First-principles data

Formula & Functional & Remark & Standard deviation of the transition level ε(+2/0) over sites at the valence band maximum [eV] & Standard deviation of the (+2/0) charge transition level above the VBM, across sites at the top of the valence band [eV] \\
\hline
self-trapped holes (a peroxide at charge +2) in amorphous InGaZnO4 (cooled at 270 K/ps) & DFT (r2SCAN) & a learned potential made the glass; not checked against measurements, and a related check on crystals missed & 0.17 & 0.20 \\
self-trapped holes (a peroxide at charge +2) in amorphous In-Ga-Zn oxide (In:Ga:Zn = 4:2:3) & HISS & a learned potential made the glass; not checked against measurements, and a related check on crystals missed & 0.19 & 0.17 \\